Calculations on a neutral Si-site vacancy (VSi) in Sr2CaPt7Si2 (C2/m) (cell size N_atoms = 36) with r²SCAN yield a density of states within about 0.4 eV of the Fermi energy of 0.319 states/eV per atom.

With HSE06, we obtain for neutral antisite Ta on the vanadium sublattice (Ta_{V}) (5-fold site) in Ta3V7Ge6 (P-62m) (supercell size: 32 atoms, reference: pure elements) (remark: doubtful: it includes the strain energy of another functional's geometry) a formation energy of -0.2 eV.

Calculations on V2GaC (P6_3/mmc) with rev-vdW-DF2 (remark: doubtful: it includes the strain energy of another functional's geometry) yield a formation energy per atom of -0.6 eV atom⁻¹.

With r²SCAN, we obtain for TiSi3O8 (Immm) a Debye temperature derived from elastic moduli of 1058 K.

With r2SCAN+rVV10, we obtain for a neutral Te vacancy (site 2 of 3) in W3MoS5Te3 (Pm) (24-atom cell, from the pure elements) a formation energy of 2.2 eV.

With PBEsol, we obtain for Sr2FeReO6 (strontium iron rhenium oxide) (I4/m) (remark: doubtful) a mean atomic volume of 12 Å³ per atom.

With HSE06, we obtain for a (100)-oriented surface of BeZn2SSe2 (Imm2) (5.7 Å thick layer) a γ_surf of 0.4 J m⁻².

Calculations on a (11-20)-oriented surface of Zr2TiNbN4 (P-6m2) (6.1 Å thick layer) with HSE06 (remark: doubtful: it includes the strain energy of another functional's geometry) yield a γ_surf of 2.4 J m⁻².

Calculations on a (10-10)-oriented surface of Co2Ga2Ge (P-3m1) (6.8 Å thick layer) with PBEsol+DMFT yield a largest screened d-shell local moment in the paramagnetic phase of 0.364 μB, a max. instantaneous d moment of 1.426 μB and a m*/m_band of 1.510.

With HISS+SOC, we obtain for a (100)-oriented surface of InGa4AsSb4 (Imm2) (6.5 Å thick layer) a calculated min. direct gap of 0.896 eV.

Calculations on Ge2Mg2SeS2Te (Cm) with WC yield a formation energy per atom of -0.7 eV atom⁻¹.

Calculations on a neutral Hf self-interstitial (Hf_{i}) in HfNi2Si3 (C2/m) (supercell size: 48 atoms, reference: pure elements) with PET-OMat-S (machine-learned potential) yield a formation energy of 2.5 eV.